Q: What does r2SCAN+U and HSE06 give for Sr3Fe2O5 [Immm]?
A: The strongest infrared line is 318 cm-1, the strongest infrared line's intensity is 1715 km/mol, the total infrared intensity is 6296 km/mol and the highest polar longitudinal frequency is 651 cm-1.

Q: What does DFT-r2SCAN give for skutterudite IrP3 [Im-3]?
A: The strongest infrared line is 286 cm-1, the strongest infrared line's intensity is 820 km/mol, the total infrared intensity is 1021 km/mol and the highest polar longitudinal frequency is 496 cm-1.

Q: What does r2SCAN+rVV10 and r2SCAN give for TlHoS2 [R-3m]?
A: The strongest infrared line is 179 cm-1, the strongest infrared line's intensity is 1250 km/mol, the total infrared intensity is 1926 km/mol and the highest polar longitudinal frequency is 293 cm-1.

Q: What does r2SCAN+rVV10 and r2SCAN give for C3H3KO3 [P2_1/c]?
A: The strongest infrared line is 1635 cm-1, the strongest infrared line's intensity is 855 km/mol, the total infrared intensity is 2117 km/mol and the highest polar longitudinal frequency is 3134 cm-1.

Q: What does r2SCAN+U and HSE06 give for Li2FeSiO4 [Pmn2_1]?
A: The strongest infrared line is 873 cm-1, the strongest infrared line's intensity is 943 km/mol, the total infrared intensity is 4627 km/mol and the highest polar longitudinal frequency is 1005 cm-1.

Q: What does r2SCAN+U and HSE06 give for Li3Fe2(PO4)3 [R-3]?
A: The strongest infrared line is 991 cm-1, the strongest infrared line's intensity is 2506 km/mol, the total infrared intensity is 17756 km/mol and the highest polar longitudinal frequency is 1277 cm-1.

Task: estimate the DFT-r2SCAN result for Sn(PO4)F [Pnma].
Answer: strongest infrared line 1067 cm-1, strongest infrared line's intensity 1486 km/mol, total infrared intensity 4857 km/mol and highest polar longitudinal frequency 1203 cm-1

Q: What does DFT-r2SCAN give for ZnP2 [Pna2_1]?
A: The strongest infrared line is 241 cm-1, the strongest infrared line's intensity is 52.6 km/mol, the total infrared intensity is 223 km/mol and the highest polar longitudinal frequency is 474 cm-1.

Q: What does r2SCAN+rVV10 and r2SCAN give for PtSnF6 [C2/m]?
A: The strongest infrared line is 536 cm-1, the strongest infrared line's intensity is 629 km/mol, the total infrared intensity is 1770 km/mol and the highest polar longitudinal frequency is 699 cm-1.

Task: estimate the r2SCAN+rVV10 and r2SCAN result for BiF5 [C2/c].
Answer: strongest infrared line 407 cm-1, strongest infrared line's intensity 324 km/mol, total infrared intensity 964 km/mol and highest polar longitudinal frequency 630 cm-1

Q: What does DFT-r2SCAN give for YSi3N5 [P2_12_12_1]?
A: The strongest infrared line is 852 cm-1, the strongest infrared line's intensity is 1368 km/mol, the total infrared intensity is 11571 km/mol and the highest polar longitudinal frequency is 1247 cm-1.

Q: What does r2SCAN+rVV10 and r2SCAN give for YAgTe2 [P-421m]?
A: The strongest infrared line is 165 cm-1, the strongest infrared line's intensity is 344 km/mol, the total infrared intensity is 989 km/mol and the highest polar longitudinal frequency is 197 cm-1.